Relaxed structures from a DFT study of As on Zn's site in MgZnSe2 (P-4m2)

They can include metastable forms and reference structures, such as a clean host or a free molecule. Learned potentials proposed many of the starting structures, and made any amorphous part.

A periodic cell (AsMg24Se48Zn23, atomic moments summing to 0.5 μB), relaxed in r2SCAN+rVV10:
96
Lattice="0 8.1612 11.6317 8.1612 -12.2419 0 8.1612 12.2419 0" pbc="T T T"
Mg 8.159 -12.198 0.044
Mg 8.147 -8.197 0.036
Se 4.299 2.049 1.403
Se 8.147 -6.095 1.503
Se 4.081 -2.061 1.522
Se 8.167 -2.029 1.512
Se 12.245 -2.028 1.508
Se 8.248 2.047 1.502
Se 12.261 2.048 1.516
Se 4.078 6.144 1.524
Se 8.158 6.11 1.508
Se 12.24 6.111 1.51
Se 8.138 10.178 1.504
Se 8.213 -10.195 1.564
Zn 6.118 -6.116 2.902
Zn 10.177 -5.956 2.856
Zn 6.135 -2.042 2.899
Zn 10.213 -1.976 2.884
Zn 6.26 2.044 2.912
Zn 10.256 2.046 2.906
Zn 14.329 2.045 2.861
Zn 6.127 6.128 2.896
Zn 10.2 6.062 2.884
Zn 10.178 10.04 2.852
Zn 6.114 10.202 2.906
As 2.612 2.047 3.344
Se 6.125 -4.075 4.285
Se 10.204 -3.981 4.291
Se 6.133 0.004 4.274
Se 10.205 0.027 4.294
Se 14.265 0.003 4.278
Se 6.124 4.084 4.274
Se 10.197 4.06 4.295
Se 14.261 4.084 4.277
Se 10.2 8.066 4.294
Se 6.118 8.159 4.286
Se 2.024 4.386 4.407
Se 10.189 11.948 4.403
Mg 8.16 -4.068 5.817
Mg 4.112 -0.027 5.837
Mg 8.167 -0.002 5.817
Mg 12.242 0 5.814
Mg 4.106 4.112 5.834
Mg 8.158 4.082 5.811
Mg 12.237 4.082 5.815
Mg 16.258 4.117 5.836
Mg 4.083 8.175 5.815
Mg 8.155 8.16 5.814
Mg 12.248 8.159 5.817
Mg 8.102 12.21 5.839
Se 4.08 2.046 7.32
Se 8.163 2.044 7.333
Se 12.238 2.039 7.337
Se 8.166 6.118 7.335
Se 12.246 6.117 7.342
Se 4.084 10.208 7.348
Se 8.173 14.287 7.31
Se 8.147 -6.096 7.364
Se 8.168 -2.034 7.351
Se 4.101 6.152 7.354
Se 8.14 10.181 7.37
Se 12.271 10.178 7.371
Zn 10.208 -2.039 8.729
Zn 6.122 2.042 8.71
Zn 10.199 2.042 8.722
Zn 2.044 6.127 8.712
Zn 6.133 6.133 8.716
Zn 10.205 6.122 8.713
Zn 14.274 6.131 8.743
Zn 6.103 10.193 8.749
Zn 10.207 10.199 8.715
Zn 6.127 14.285 8.694
Zn 10.207 14.285 8.705
Zn 6.14 -2.047 8.754
Se 6.13 0.016 10.096
Se 10.18 0.005 10.104
Se 2.041 4.08 10.089
Se 6.12 4.088 10.084
Se 10.204 4.085 10.098
Se 14.279 4.069 10.09
Se 2.022 8.161 10.103
Se 6.127 8.151 10.12
Se 10.204 8.158 10.097
Se 14.296 8.155 10.126
Se 10.202 12.248 10.086
Se 6.126 12.259 10.093
Mg 4.084 4.067 11.612
Mg 8.154 4.098 11.609
Mg 12.245 4.097 11.618
Mg 4.065 8.105 11.593
Mg 8.172 8.165 11.623
Mg 12.243 8.177 11.622
Mg 8.167 12.244 11.612
Mg 12.246 12.237 11.612
Mg 4.07 12.309 11.585
Mg 8.156 16.309 11.607

A periodic cell (AsMg24Se48Zn23, charge +2, atomic moments summing to 0.7 μB), relaxed in r2SCAN+rVV10:
96
Lattice="0 8.1612 11.6317 8.1612 -12.2419 0 8.1612 12.2419 0" pbc="T T T"
Mg 8.168 4.09 0.005
Mg 12.236 4.093 0.005
Se 8.116 -10.204 1.518
Se 8.149 -6.117 1.521
Se 4.098 -2.041 1.525
Se 8.165 -2.045 1.529
Se 12.24 -2.042 1.529
Se 4.126 2.041 1.518
Se 8.165 2.036 1.522
Se 12.242 2.039 1.521
Se 4.099 6.127 1.522
Se 8.169 6.124 1.528
Se 12.24 6.126 1.531
Se 8.149 10.2 1.523
Zn 10.204 -5.994 2.807
Zn 10.204 10.068 2.811
Zn 6.105 -6.102 2.902
Zn 6.144 -2.061 2.907
Zn 10.203 -2.032 2.903
As 2.042 2.041 2.912
Zn 10.204 2.042 2.934
Zn 6.145 6.141 2.903
Zn 10.204 6.111 2.906
Zn 6.103 10.182 2.903
Zn 6.245 2.039 3.011
Zn 14.163 2.041 3.011
Se 6.122 -4.082 4.29
Se 10.204 -4.081 4.298
Se 6.121 -0.017 4.294
Se 10.201 -0.003 4.289
Se 14.28 -0.017 4.293
Se 2.041 4.133 4.304
Se 6.126 4.097 4.292
Se 10.204 4.085 4.294
Se 14.282 4.098 4.294
Se 6.125 8.162 4.289
Se 10.203 8.159 4.301
Se 10.199 12.189 4.295
Mg 8.155 -4.078 5.815
Mg 8.176 0.002 5.829
Mg 12.224 0.002 5.828
Mg 8.177 4.088 5.836
Mg 12.229 4.087 5.837
Mg 4.091 8.164 5.815
Mg 8.154 8.154 5.821
Mg 12.251 8.154 5.82
Mg 4.149 0.008 5.876
Mg 4.158 4.069 5.88
Mg 16.247 4.07 5.883
Mg 8.086 12.25 5.877
Se 8.173 -6.114 7.342
Se 8.16 -2.043 7.337
Se 8.157 2.039 7.344
Se 12.249 2.038 7.345
Se 4.075 6.127 7.341
Se 8.165 6.128 7.348
Se 12.242 6.128 7.348
Se 4.084 10.199 7.337
Se 8.174 10.197 7.341
Se 12.23 10.197 7.34
Se 4.077 2.037 7.367
Se 8.168 14.278 7.368
Zn 6.123 -2.04 8.708
Zn 10.203 -2.038 8.695
Zn 6.14 2.043 8.742
Zn 10.203 2.059 8.709
Zn 2.044 6.106 8.724
Zn 6.128 6.117 8.719
Zn 10.204 6.122 8.732
Zn 14.279 6.118 8.718
Zn 6.119 10.202 8.71
Zn 10.202 10.199 8.74
Zn 6.105 14.284 8.742
Zn 10.204 14.283 8.757
Se 6.11 -0.013 10.109
Se 10.203 -0.005 10.087
Se 2.043 4.087 10.114
Se 6.117 4.085 10.104
Se 10.203 4.077 10.107
Se 14.289 4.085 10.103
Se 2.044 8.169 10.091
Se 6.127 8.17 10.101
Se 10.203 8.163 10.11
Se 14.279 8.171 10.101
Se 6.133 12.228 10.111
Se 10.203 12.239 10.111
Mg 8.169 0.075 11.569
Mg 4.087 4.067 11.623
Mg 8.16 4.098 11.614
Mg 12.245 4.1 11.614
Mg 4.077 8.088 11.572
Mg 8.167 8.148 11.629
Mg 12.238 8.15 11.629
Mg 4.074 12.319 11.571
Mg 8.157 16.307 11.621
Mg 8.167 20.327 11.568

A periodic cell (AsMg12Se24Zn11, charge -2, atomic moments summing to 0.5 μB), relaxed in r2SCAN+rVV10:
48
Lattice="-4.0806 -8.1612 -5.8158 4.0806 -8.1612 5.8158 -8.1612 4.0806 5.8158" pbc="T T T"
Zn -6.288 -6.14 -2.813
Zn -1.984 -10.152 -2.745
Se -2.02 -12.257 -1.465
Se -2.017 -8.11 -1.503
Se -6.279 -4.12 -1.455
Se -2.113 -4.116 -1.481
Se -6.128 -8.177 -1.409
Mg -0.068 -8.201 0.045
Mg -3.997 -8.149 0.012
Mg -0.131 -4.075 0.03
Mg -4.132 -4.029 -0.006
Mg -4.046 -12.292 0.07
Mg 0.045 -12.304 0.096
Mg -8.16 -8.131 0.114
Mg -0.051 -0.004 0.052
Mg -8.395 -3.982 0.158
Se -7.236 -2.009 1.286
Se -0.341 -14.326 1.505
Se -4.128 -10.212 1.542
Se -4.072 -6.083 1.531
As -9.802 -2.029 1.46
Se -0.061 -10.228 1.592
Se -8.159 -6.08 1.585
Se -0.005 -6.128 1.559
Se -3.863 -2.054 1.642
Se 0.115 -2.053 1.578
Zn -6.171 -10.221 2.92
Zn -6.095 -6.08 2.889
Zn -2.041 -6.137 2.928
Zn -2.109 -10.242 2.976
Zn 1.998 -6.137 2.988
Zn -1.854 -2.028 2.994
Zn 1.94 -10.26 3.059
Zn -5.797 -2.05 3.187
Se -6.225 -12.292 4.241
Se -6.183 -8.134 4.219
Se -2.164 -8.143 4.301
Se 1.942 -8.171 4.352
Se -6.086 -4.132 4.416
Se -2.004 -4.103 4.356
Se -6.13 0.018 4.435
Mg -4.292 -8.233 5.944
Mg -0.133 -8.234 5.866
Mg -4.038 -4.139 5.901
Se -4.201 -6.159 7.409
Se -0.137 -6.186 7.381
Se -4.139 -2.064 7.374
Zn -2.16 -6.193 8.734

A periodic cell (AsMg12Se24Zn11, charge +3), relaxed in HSE06:
48
Lattice="-4.0806 -8.1612 -5.8158 4.0806 -8.1612 5.8158 -8.1612 4.0806 5.8158" pbc="T T T"
Zn -6.26 -6.109 -2.741
Se -2.05 -8.077 -1.613
Se -2.046 -4.168 -1.598
Se -2.039 -12.23 -1.497
Se -6.124 -8.192 -1.535
Se -6.131 -4.026 -1.498
Mg -8.212 -4.159 -0.056
Mg -4.183 -8.121 0.054
Mg -4.176 -4.139 0.077
Se -4.054 -10.181 1.484
Se -0.039 -10.178 1.516
Se -8.142 -6.119 1.508
Se -4.102 -2.056 1.496
Se -0.058 -2.065 1.486
Se 0.07 -14.284 1.588
Se -4.065 -6.134 1.566
Se -0.013 -6.124 1.589
Se -8.24 -2.027 1.598
Zn -10.214 -6.305 2.728
Zn -6.116 -10.188 2.831
Zn -2.079 -10.152 2.914
Zn -6.116 -6.14 2.912
Zn -2.083 -2.087 2.92
As -10.206 -2.039 2.897
Zn -2.049 -6.128 2.978
Zn -5.968 -2.054 3.072
Se -6.102 -12.217 4.233
Se -6.127 -8.185 4.26
Se -2.052 -8.178 4.346
Se 2.045 -8.166 4.328
Se -6.129 -4.115 4.308
Se -2.053 -4.082 4.311
Se -6.109 0.029 4.285
Mg -8.122 -8.052 5.749
Mg -8.099 3.979 5.728
Mg -0.006 -8.157 5.83
Mg -4.13 -8.051 5.752
Mg -4.074 -4.068 5.827
Mg -0.019 -4.061 5.809
Mg -4.073 -0.018 5.821
Mg -8.079 -4.021 5.882
Mg -8.059 -0.072 5.868
Se -4.043 -6.117 7.344
Se 0.062 -6.107 7.316
Se -4.096 -2.038 7.333
Zn -6.11 -5.945 8.567
Zn -1.982 -6.105 8.699
Zn -6.095 -2.038 8.735

A periodic cell (AsMg12Se24Zn11, charge +2, net moment 1 μB), relaxed in HSE06 with forces of up to 0.16 eV/Å left:
48
Lattice="-4.0806 -8.1612 -5.8158 4.0806 -8.1612 5.8158 -8.1612 4.0806 5.8158" pbc="T T T"
As -2.044 -6.128 -2.904
Zn -6.217 -6.119 -2.806
Se -2.044 -12.251 -1.505
Se -6.123 -8.179 -1.526
Se -2.049 -8.187 -1.545
Se -6.121 -4.057 -1.507
Se -2.046 -4.067 -1.537
Mg -4.152 -8.152 0.048
Mg -8.186 -4.142 -0.038
Mg -4.143 -4.11 0.059
Se -0.004 -14.287 1.535
Se -4.069 -10.202 1.51
Se -0.024 -10.203 1.525
Se -8.148 -6.125 1.518
Se -4.066 -6.132 1.543
Se -0.026 -2.053 1.514
Se -8.16 -2.038 1.545
Se -4.086 -2.046 1.516
Se -0.011 -6.131 1.552
Zn -10.201 -6.246 2.81
Zn -6.124 -10.201 2.869
Zn -2.066 -10.178 2.915
Zn -6.112 -6.136 2.909
Zn -2.041 -6.127 2.948
Zn -2.057 -2.068 2.922
Zn -6.021 -2.049 3.014
Se -6.113 -12.231 4.269
Se -6.123 -8.179 4.276
Se -2.043 -8.175 4.319
Se 2.038 -8.162 4.317
Se -6.129 -4.104 4.301
Se -2.047 -4.085 4.302
Se -6.12 0.013 4.294
Mg -0.008 -8.16 5.828
Mg -8.14 -8.098 5.768
Mg -4.104 -8.092 5.772
Mg -4.076 -4.076 5.82
Mg -0.016 -4.075 5.816
Mg -4.078 -0.016 5.821
Mg -8.13 4.007 5.763
Mg -8.109 -4.063 5.863
Mg -8.098 -0.038 5.86
Se -4.066 -6.12 7.344
Se 0.022 -6.117 7.333
Se -4.092 -2.044 7.338
Zn -6.118 -6.008 8.633
Zn -2.017 -6.114 8.715
Zn -6.109 -2.046 8.726

A periodic cell (AsMg12Se24Zn11, charge +1), relaxed in HSE06 with forces of up to 0.13 eV/Å left:
48
Lattice="-4.0806 -8.1612 -5.8158 4.0806 -8.1612 5.8158 -8.1612 4.0806 5.8158" pbc="T T T"
Zn -6.194 -6.113 -2.876
As -2.035 -6.108 -2.901
Se -2.046 -12.254 -1.525
Se -2.052 -8.262 -1.499
Se -6.123 -8.153 -1.532
Se -6.115 -4.066 -1.535
Se -2.052 -3.948 -1.495
Mg -4.127 -8.163 0.029
Mg -8.163 -4.112 -0.041
Mg -4.122 -4.061 0.031
Se -0.06 -14.27 1.477
Se -4.086 -10.205 1.517
Se -0.012 -10.198 1.513
Se -8.145 -6.114 1.509
Se -4.067 -6.111 1.508
Se -0.006 -6.109 1.502
Se -8.085 -2.024 1.471
Se -4.07 -2.015 1.52
Se 0.002 -2.018 1.521
Zn -10.188 -6.205 2.848
Zn -6.13 -10.196 2.887
Zn -2.056 -10.182 2.898
Zn -6.104 -6.116 2.893
Zn -2.033 -6.107 2.902
Zn -2.034 -2.037 2.908
Zn -6.049 -2.026 2.959
Se -6.12 -12.226 4.282
Se -6.115 -8.157 4.274
Se -2.035 -8.15 4.278
Se 2.03 -8.121 4.295
Se -6.122 -4.08 4.284
Se -2.039 -4.072 4.279
Se -6.128 0.022 4.292
Mg -8.15 -8.108 5.765
Mg -4.077 -8.099 5.77
Mg -0.012 -8.145 5.81
Mg -8.13 -4.074 5.831
Mg -4.072 -4.064 5.8
Mg -0.01 -4.071 5.805
Mg -8.135 0.02 5.838
Mg -4.08 0.004 5.807
Se -4.083 -6.102 7.328
Se -0.017 -6.109 7.328
Se -4.084 -2.031 7.322
Zn -2.047 -6.105 8.715
Zn -6.128 -6.006 8.662
Zn -6.118 -2.028 8.697
Mg -4.076 -4.11 11.586

A periodic cell (AsMg12Se24Zn11, net moment 1 μB), relaxed in HSE06 with forces of up to 0.11 eV/Å left:
48
Lattice="-4.0806 -8.1612 -5.8158 4.0806 -8.1612 5.8158 -8.1612 4.0806 5.8158" pbc="T T T"
Zn -6.106 -6.109 -2.983
Se -6.139 -8.145 -1.557
Se -6.157 -4.076 -1.557
Se -2.051 -12.285 -1.518
Se -2.08 -8.412 -1.456
Se -2.088 -3.82 -1.46
Mg -8.201 -4.117 -0.063
Mg -0.037 -16.257 0.038
Mg -0.023 -12.279 0.034
Mg -4.147 -8.178 0.005
Mg -0.016 -4.061 -0.024
Mg -4.157 -4.047 -0.001
Se -7.984 -2.031 1.409
Se -4.123 -10.207 1.527
Se -0.029 -10.188 1.501
Se -8.155 -6.124 1.49
Se -4.085 -6.11 1.484
Se -0.019 -6.111 1.475
Se -4.028 -2.008 1.504
Se 0.019 -2.03 1.493
Se 0.04 -14.268 1.57
Zn 1.997 -10.054 2.847
Zn -10.2 -6.252 2.84
Zn -6.158 -10.196 2.904
Zn -2.064 -10.186 2.89
Zn -6.119 -6.119 2.885
Zn -2.043 -6.106 2.875
Zn 2.018 -6.11 2.878
Zn -6.012 -2.019 2.911
Zn -1.992 -2.03 2.893
As -9.672 -2.034 3.294
Se -6.181 -12.228 4.292
Se -6.163 -8.148 4.281
Se -2.063 -8.139 4.267
Se 2.018 -8.095 4.296
Se -6.125 -4.071 4.263
Se -2.046 -4.073 4.267
Se -6.14 0.017 4.273
Mg -4.115 -8.098 5.765
Mg -0.031 -8.13 5.799
Mg -8.166 -4.081 5.788
Mg -4.083 -4.061 5.787
Mg -0.019 -4.074 5.803
Mg -4.087 0.003 5.777
Se -4.109 -6.092 7.316
Se -0.04 -6.104 7.331
Se -4.103 -2.026 7.308
Zn -2.07 -6.096 8.712

A periodic cell (AsMg12Se24Zn11, charge -1), relaxed in HSE06 with forces of up to 0.21 eV/Å left:
48
Lattice="-4.0806 -8.1612 -5.8158 4.0806 -8.1612 5.8158 -8.1612 4.0806 5.8158" pbc="T T T"
Zn -6.246 -6.188 -2.854
Zn -1.998 -10.192 -2.776
Se -2.04 -8.153 -1.561
Se -6.132 -4.106 -1.552
Se -1.926 -12.244 -1.455
Se -6.117 -8.213 -1.475
Se -2.045 -3.831 -1.52
Mg -0.073 -8.191 -0.066
Mg -4.003 -12.272 -0.001
Mg -3.987 -8.218 -0.04
Mg -8.154 -4.128 -0.016
Mg -4.095 -4.093 -0.031
Mg -0.011 -4.11 -0.004
Mg -0.054 -0.069 0.008
Se -0.299 -14.332 1.417
Se -7.799 -2.075 1.375
Se -4.11 -10.236 1.522
Se -0.051 -10.151 1.55
Se -8.168 -6.136 1.515
Se -4.045 -6.138 1.465
Se 0.009 -6.149 1.494
Se -3.981 -2.061 1.519
Se 0.083 -2.087 1.532
As -10.182 -1.359 2.298
Zn -6.093 -6.103 2.828
Zn -6.15 -10.223 2.885
Zn -2.092 -10.16 2.937
Zn 1.982 -10.003 2.886
Zn -2.022 -6.154 2.897
Zn 2.027 -6.046 2.932
Zn -1.944 -2.058 2.9
Zn -5.967 -2.082 2.969
Se -6.134 -8.148 4.186
Se -6.154 -12.231 4.334
Se -2.168 -8.133 4.341
Se 1.973 -8.053 4.334
Se -6.094 -4.125 4.316
Se -1.978 -4.106 4.29
Se -6.118 -0.018 4.311
Mg -0.099 -8.178 5.821
Mg -4.032 -4.093 5.791
Mg -4.081 -0.017 5.843
Mg -7.968 -8.165 5.944
Mg -4.296 -8.162 5.928
Se -4.11 -2.07 7.327
Se -4.113 -6.069 7.364
Se -0.098 -6.142 7.358
Zn -2.101 -6.114 8.759

A periodic cell (AsMg12Se24Zn11, charge -2, net moment 1 μB), relaxed in HSE06:
48
Lattice="-4.0806 -8.1612 -5.8158 4.0806 -8.1612 5.8158 -8.1612 4.0806 5.8158" pbc="T T T"
Mg -4.086 -8.154 -5.769
Zn -6.335 -6.103 -2.762
Zn -1.977 -10.155 -2.741
Se -1.927 -12.256 -1.465
Se -2.006 -8.085 -1.537
Se -2.079 -4.134 -1.54
Se -6.122 -8.169 -1.421
Se -6.289 -4.07 -1.418
Mg -4.089 -4.023 -0.066
Mg -3.984 -12.284 0.023
Mg -0.062 -8.201 0.003
Mg -3.971 -8.15 -0.023
Mg -0.122 -4.057 -0.004
Mg -8.161 -8.094 0.09
Mg -8.44 -3.913 0.153
Se -7.419 -1.921 1.314
As -10.018 -1.964 1.425
Se -0.46 -14.319 1.451
Se -4.096 -10.211 1.502
Se -4.044 -6.067 1.472
Se 0.027 -6.118 1.507
Se -8.176 -6.028 1.537
Se -0.031 -10.225 1.558
Se -3.915 -2.042 1.587
Se 0.125 -2.045 1.56
Zn -6.091 -6.018 2.815
Zn -6.15 -10.202 2.861
Zn -2.082 -10.231 2.949
Zn -2.012 -6.123 2.887
Zn -1.884 -2.011 2.937
Zn 1.958 -10.253 3.029
Zn 2.022 -6.12 2.968
Zn -5.843 -1.998 3.124
Se -6.15 -8.09 4.123
Se -6.22 -12.261 4.207
Se 1.991 -8.164 4.327
Se -2.132 -8.132 4.282
Se -1.967 -4.085 4.318
Se -6.082 -4.091 4.368
Se -6.127 0.06 4.412
Mg -4.276 -8.165 5.841
Mg -0.086 -8.203 5.827
Mg -4.019 -4.104 5.838
Mg -7.961 -8.238 5.93
Se -4.206 -6.123 7.345
Se -4.126 -2.041 7.322
Se -0.139 -6.164 7.354
Zn -2.176 -6.163 8.693

A periodic cell (AsMg12Se24Zn11, charge -3), relaxed in HSE06:
48
Lattice="-4.0806 -8.1612 -5.8158 4.0806 -8.1612 5.8158 -8.1612 4.0806 5.8158" pbc="T T T"
Zn -1.955 -10.154 -2.722
Zn -6.349 -6.096 -2.717
Se -1.851 -12.253 -1.456
Se -1.985 -8.111 -1.472
Se -6.13 -8.164 -1.376
Se -6.335 -4.058 -1.399
Se -2.115 -4.055 -1.437
Mg -3.918 -12.315 0.018
Mg -3.966 -8.137 0.006
Mg -4.15 -3.953 -0.016
Mg -0.039 -8.215 0.053
Mg -8.195 -8.074 0.095
Mg -12.033 -3.953 0.092
Mg -0.143 -4.011 0.062
Mg -8.599 -3.817 0.102
Se -7.385 -1.97 1.302
Se -0.603 -14.279 1.405
Se -4.071 -10.229 1.48
Se 0.043 -6.111 1.542
Se -8.215 -5.964 1.479
Se -4.027 -6.031 1.471
As -10.087 -1.981 1.453
Se -0.004 -10.263 1.565
Se 0.136 -1.98 1.587
Se -3.928 -2.003 1.654
Zn -6.123 -5.964 2.742
Zn -6.151 -10.216 2.814
Zn -2.06 -10.245 2.947
Zn -2.008 -6.138 2.913
Zn 1.984 -10.232 3.043
Zn 2.055 -6.125 3
Zn -1.878 -1.99 2.955
Zn -5.919 -1.986 3.16
Se -6.232 -12.336 4.046
Se -6.149 -8.053 3.982
Se -2.128 -8.152 4.293
Se -1.932 -4.086 4.334
Se 2.086 -8.162 4.359
Se -6.084 -4.102 4.376
Se -6.171 0.077 4.429
Mg -4.407 -8.331 5.812
Mg -0.032 -8.222 5.801
Mg -4.009 -4.15 5.826
Mg -7.773 -8.312 5.949
Se -4.251 -6.218 7.262
Se -0.135 -6.198 7.335
Se -4.139 -2.057 7.274
Zn -2.219 -6.247 8.587

A periodic cell (AsMg12Se24Zn11, charge +3), relaxed in DD-RSH-CAM:
48
Lattice="-4.0806 -8.1612 -5.8158 4.0806 -8.1612 5.8158 -8.1612 4.0806 5.8158" pbc="T T T"
As -2.046 -6.121 -2.914
Zn -6.265 -6.106 -2.737
Se -2.051 -8.069 -1.609
Se -2.05 -4.178 -1.595
Se -2.035 -12.23 -1.479
Se -6.126 -8.193 -1.526
Se -6.134 -4.022 -1.482
Mg -8.212 -4.16 -0.053
Mg -4.188 -8.119 0.05
Mg -4.18 -4.142 0.076
Se -4.051 -10.177 1.464
Se -0.044 -10.172 1.502
Se -8.141 -6.121 1.495
Se -4.102 -2.059 1.479
Se -0.061 -2.072 1.47
Se 0.086 -14.283 1.583
Se -4.061 -6.136 1.551
Se -0.013 -6.124 1.578
Se -8.257 -2.028 1.595
Zn -10.216 -6.311 2.728
Zn -6.114 -10.189 2.825
Zn -2.083 -10.149 2.916
Zn -6.114 -6.14 2.911
Zn -2.084 -2.089 2.918
Zn -2.048 -6.131 2.983
Zn -5.962 -2.053 3.071
Se -6.101 -12.215 4.246
Se -6.125 -8.187 4.272
Se 2.046 -8.166 4.349
Se -6.127 -4.116 4.321
Se -2.051 -4.083 4.325
Se -6.107 0.03 4.297
Se -2.052 -8.18 4.366
Mg -8.097 3.974 5.731
Mg -0.006 -8.157 5.833
Mg -8.119 -8.048 5.751
Mg -4.13 -8.05 5.756
Mg -4.071 -4.069 5.826
Mg -0.017 -4.059 5.808
Mg -4.071 -0.019 5.82
Mg -8.08 -4.018 5.878
Mg -8.06 -0.076 5.863
Se -4.044 -6.115 7.333
Se 0.066 -6.104 7.3
Se -4.099 -2.039 7.319
Zn -6.114 -5.937 8.566
Zn -1.978 -6.104 8.694
Zn -6.095 -2.039 8.741

A periodic cell (AsMg12Se24Zn11, charge +2, net moment 1 μB), relaxed in DD-RSH-CAM:
48
Lattice="-4.0806 -8.1612 -5.8158 4.0806 -8.1612 5.8158 -8.1612 4.0806 5.8158" pbc="T T T"
As -2.042 -6.125 -2.898
Zn -6.22 -6.118 -2.801
Se -2.043 -12.252 -1.486
Se -6.125 -8.182 -1.513
Se -2.05 -8.19 -1.532
Se -6.123 -4.052 -1.492
Se -2.048 -4.063 -1.521
Mg -4.156 -8.151 0.047
Mg -8.187 -4.147 -0.039
Mg -4.147 -4.112 0.061
Se 0 -14.288 1.521
Se -4.068 -10.201 1.492
Se -0.028 -10.199 1.51
Se -8.146 -6.128 1.503
Se -4.065 -6.134 1.531
Se -0.011 -6.131 1.542
Se -0.032 -2.055 1.498
Se -8.165 -2.039 1.529
Se -4.09 -2.047 1.498
Zn -10.203 -6.253 2.806
Zn -6.123 -10.2 2.864
Zn -2.069 -10.175 2.916
Zn -6.111 -6.136 2.909
Zn -2.063 -2.072 2.922
Zn -2.042 -6.129 2.952
Zn -6.018 -2.049 3.016
Se -6.111 -12.23 4.279
Se -6.121 -8.18 4.289
Se -2.043 -8.175 4.339
Se 2.037 -8.161 4.337
Se -6.126 -4.106 4.316
Se -2.047 -4.087 4.319
Se -6.118 0.016 4.307
Mg -0.008 -8.159 5.83
Mg -8.137 -8.093 5.766
Mg -4.104 -8.087 5.772
Mg -4.075 -4.076 5.821
Mg -0.016 -4.074 5.815
Mg -4.078 -0.017 5.821
Mg -8.129 4.003 5.76
Mg -8.105 -4.06 5.862
Mg -8.095 -0.041 5.861
Se -4.063 -6.119 7.33
Se 0.028 -6.115 7.314
Se -4.092 -2.045 7.321
Zn -6.119 -6.001 8.63
Zn -2.012 -6.113 8.712
Zn -6.107 -2.046 8.728

A periodic cell (AsMg12Se24Zn11, charge +1), relaxed in DD-RSH-CAM:
48
Lattice="-4.0806 -8.1612 -5.8158 4.0806 -8.1612 5.8158 -8.1612 4.0806 5.8158" pbc="T T T"
Zn -6.193 -6.112 -2.872
As -2.035 -6.106 -2.895
Se -2.046 -12.255 -1.506
Se -2.051 -8.264 -1.485
Se -6.122 -8.156 -1.517
Se -6.114 -4.062 -1.52
Se -2.052 -3.945 -1.478
Mg -4.128 -8.162 0.029
Mg -8.163 -4.114 -0.044
Mg -4.124 -4.062 0.033
Se -0.057 -14.27 1.462
Se -4.086 -10.204 1.5
Se -0.013 -10.197 1.5
Se -8.146 -6.115 1.493
Se -4.067 -6.112 1.495
Se -0.006 -6.111 1.49
Se -8.089 -2.025 1.454
Se -4.073 -2.015 1.502
Se -0.003 -2.018 1.506
Zn -10.19 -6.208 2.847
Zn -6.13 -10.195 2.884
Zn -2.057 -10.18 2.898
Zn -6.105 -6.116 2.893
Zn -2.033 -6.108 2.904
Zn -2.039 -2.039 2.909
Zn -6.051 -2.026 2.959
Se -6.119 -12.226 4.293
Se -6.115 -8.157 4.286
Se -2.034 -8.15 4.295
Se 2.03 -8.121 4.312
Se -6.122 -4.081 4.299
Se -2.04 -4.073 4.296
Se -6.127 0.024 4.306
Mg -8.15 -8.106 5.765
Mg -4.077 -8.097 5.768
Mg -0.011 -8.144 5.811
Mg -8.128 -4.074 5.831
Mg -4.072 -4.064 5.8
Mg -0.011 -4.07 5.804
Mg -8.133 0.018 5.839
Mg -4.08 0.004 5.806
Se -4.08 -6.101 7.313
Se -0.011 -6.107 7.309
Se -4.084 -2.031 7.306
Zn -2.042 -6.104 8.712
Zn -6.127 -6.005 8.662
Zn -6.118 -2.027 8.699
Mg -4.075 -4.112 11.584

A periodic cell (AsMg12Se24Zn11, net moment 1 μB), relaxed in DD-RSH-CAM:
48
Lattice="-4.0806 -8.1612 -5.8158 4.0806 -8.1612 5.8158 -8.1612 4.0806 5.8158" pbc="T T T"
Zn -6.098 -6.11 -2.982
Se -2.05 -12.282 -1.501
Se -6.142 -8.144 -1.542
Se -6.156 -4.076 -1.544
Se -2.081 -8.408 -1.439
Se -2.089 -3.822 -1.443
Mg -8.202 -4.121 -0.067
Mg -0.035 -16.251 0.039
Mg -0.021 -12.284 0.036
Mg -4.151 -8.177 0.006
Mg -0.015 -4.057 -0.019
Mg -4.159 -4.049 0
Se -7.993 -2.03 1.385
Se -4.122 -10.207 1.51
Se -0.031 -10.193 1.485
Se -8.157 -6.124 1.477
Se -4.086 -6.111 1.471
Se -0.018 -6.111 1.461
Se -4.033 -2.009 1.487
Se 0.013 -2.025 1.478
Se 0.056 -14.268 1.562
Zn -10.203 -6.248 2.841
Zn -6.158 -10.196 2.901
Zn -2.065 -10.187 2.891
Zn -6.12 -6.119 2.885
Zn -2.043 -6.106 2.875
Zn 2.018 -6.109 2.88
Zn -6.021 -2.019 2.908
Zn -1.999 -2.029 2.894
As -9.665 -2.033 3.299
Se -6.182 -12.228 4.303
Se -6.165 -8.149 4.294
Se -2.06 -8.139 4.282
Se 2.02 -8.098 4.312
Se -6.127 -4.072 4.278
Se -2.046 -4.073 4.283
Se -6.142 0.017 4.288
Mg -4.114 -8.095 5.759
Mg -0.028 -8.129 5.799
Mg -8.165 -4.086 5.793
Mg -4.083 -4.061 5.786
Mg -0.018 -4.075 5.804
Mg -4.089 0.004 5.778
Se -4.106 -6.092 7.301
Se -0.034 -6.104 7.316
Se -4.104 -2.027 7.292
Zn -2.067 -6.097 8.71
Zn -6.163 -5.976 8.661
